First-principles data

When La2NiCdO6 (R-3) (with the lattice vectors of La2NiZnO6) is calculated with DFT (LDA) (remark: doubtful), the hole effective mass (harmonic mean over directions) is 3.111 m_0.
We ran LAK on KH2PO3S (Cm) (+3% biaxial strain in (001), no Poisson relaxation) and found that its hole effective mass (harmonic mean over directions) is 6.770 m_0, its strain energy per atom is 4.886 meV/atom and its mean in-plane stress (negative in compression) is 2.176 GPa.
When C2H9N4O4P (Cc) is calculated with r²SCAN+D3(BJ) (remark: doubtful), the hole effective mass (harmonic mean over directions) is 5.196 m_0.
We ran DFT-r2SCAN on Cs2Na2HfS4 (C222) and found that its hole effective mass (harmonic mean over directions) is 1.832 m_0.
When CBrAs (R3m) (-1.5% biaxial strain parallel to (0001)) is calculated with GLLB-SC, the hole effective mass (harmonic mean over directions) is 1.436 m_0.
We ran DFT-r2SCAN on Ba2Ca2AsBiS (I4mm) and found that its hole effective mass (harmonic mean over directions) is 0.290 m_0.
We ran DFT-r2SCAN on CaHF (Pmmn) and found that its hole effective mass (harmonic mean over directions) is 0.837 m_0 and its median energy of optical transitions is 9.647 eV.
When AgHgSI (Pmma) (+2.4% biaxial strain parallel to (001)) is calculated with DFT-HSE06 (remark: doubtful), the hole effective mass (harmonic mean over directions) is 1.356 m_0.
We ran DFT-PBEsol on Pb3Cd2S3Te2 (R3m) (+1.5% [1-100] uniaxial strain) and found that its hole effective mass (harmonic mean over directions) is 0.448 m_0, its strain energy per atom is 0.835 meV/atom and its applied uniaxial stress (σ > 0 for tension) is 0.716 GPa.
When C8H21NO4Te (P-1) is calculated with rVV10 (remark: doubtful), the hole effective mass (harmonic mean over directions) is 3.874 m_0.
We ran DFT-PBEsol on BaPb2Te2Se (Immm) (remark: doubtful) and found that its hole effective mass (harmonic mean over directions) is 0.213 m_0.
We ran DFT-PBEsol on double perovskite Ba2MgMoO6 (remark: doubtful: two programs disagree under PBEsol) and found that its hole effective mass (harmonic mean over directions) is 1.601 m_0.
When ZnPb2Sn3Te5Se (Cm) is calculated with DFT-r2SCAN (remark: doubtful), the hole effective mass (harmonic mean over directions) is 0.266 m_0.
We ran PBEsol+D3(BJ) on Cd5MgS3Se3 (P3m1) and found that its hole effective mass (harmonic mean over directions) is 0.279 m_0.
We ran DFT (LDA) on Cl (Cmce) and found that its hole effective mass (harmonic mean over directions) is 2.226 m_0.
When LaSH (P-6m2) (at 6 GPa) is calculated with DFT-r2SCAN, the hole effective mass (harmonic mean over directions) is 0.441 m_0.